DFT results

Within r2SCAN+rVV10, a body-centered tetragonal In(110)/rock-salt MgO(100) stack, fit 2 (remark: this method failed a lab check: work of separation) is found to have a work of separation W_sep of 0.416 J/m2.
a L12 HfIr3(110)/rhombohedral LaAlO3(10-14) stack was studied in r2SCAN+rVV10 (remark: this method failed a lab check: work of separation), where its work of separation W_sep equals 2.33 J/m2.
Within r2SCAN+rVV10, Pmmn Ag3Sn(001) on P42/mnm TiO2(100) (remark: this method failed a lab check: work of separation) is found to have a work of separation W_sep of 0.696 J/m2.
a tetragonal CuAl2(101)/rock-salt MgO(100) stack, fit 2 was studied in r2SCAN+rVV10 (remark: this method failed a lab check: work of separation), where its work of separation W_sep equals 0.657 J/m2.
Fd-3m MgSc2S4(100) on Pnma BaCO3(101) was studied in r2SCAN+rVV10, where its work of separation W_sep equals 0.869 J/m2, its minimum interfacial distance equals 2.05 Å and its interfacial dipole shift equals 2.22 eV.
a hexagonal Mg(10-10)/orthorhombic Fe3Al2Si4(001) stack was studied in r2SCAN+rVV10, where its work of separation W_sep equals 2.20 J/m2, its minimum interfacial distance equals 2.52 Å and its contact potential difference (CPD) equals -0.369 eV.
Within r2SCAN+rVV10, P42/mnm RuO2(100) on Pm-3m PrHg(110) is found to have a work of separation W_sep of 3.26 J/m2, a minimum interfacial distance of 2.27 Å and a contact potential difference (CPD) of 2.40 eV.
a tetragonal BaTiO3(110)/2H-AgAlO2(10-10) stack was studied in r2SCAN+rVV10, where its work of separation W_sep equals 0.789 J/m2, its minimum interfacial distance equals 1.98 Å and its interfacial dipole shift equals -1.20 eV.
Within r2SCAN+rVV10, a TaN(10-11) (P-62m)/orthorhombic MgGeN2(010) stack (remark: this method failed a lab check: work of separation) is found to have a work of separation W_sep of 2.50 J/m2.
R-3c ZnCO3(10-14) on I-42d CuBSe2(110) was studied in r2SCAN+rVV10, where its work of separation W_sep equals 0.716 J/m2, its minimum interfacial distance equals 1.45 Å and its interfacial dipole shift equals -0.409 eV.
a cubic ScSe(100)/hexagonal Nb5N6(0001) stack, fit 2 was studied in r2SCAN+rVV10, where its work of separation W_sep equals 1.28 J/m2, its minimum interfacial distance equals 2.64 Å and its contact potential difference (CPD) equals -0.105 eV.
a trigonal PtS2(0001)/cubic CdTe(111)B stack was studied in r2SCAN+rVV10, where its work of separation W_sep equals 0.333 J/m2, its minimum interfacial distance equals 2.66 Å and its interfacial dipole shift equals -0.149 eV.